Simulation summary

compound & system & functional & remark & Si 2p core-level shift relative to the same atom in the defect-free structure [eV] & Si 2p initial-state shift referenced to the same atom without the defect [eV] & Si 2p chemical shift due to final-state effects, relative to the same atom in the defect-free system [eV] \\
\hline
SiO2 on Si(110) & Si atom (bonded to 1 H at 1.52 Å, 1 O at 1.72 Å and 3 Si at 2.36 to 2.43 Å; bonded to the added H; 0.5 Å into the Si from the interface) at interstitial H (charge -1; 0.1 Å into the Si from the interface) in a stack & PBEsol ΔSCF on HSE06 geometries & atoms' shifts narrowly missed their lab check; one small model of the interface; the frozen core made Si's shifts 12% too large in test molecules & -0.84 & -0.86 & 0.02 \\